* MoO3, sheet, +3% biaxial strain in its plane: LDA valence band maximum below the vacuum level 8.93 eV
* Mo1 S3 Se3 W2, two-dimensional (2D) nanosheet: PBEsol (remark: doubtful) valence band maximum below the vacuum level 5.36 eV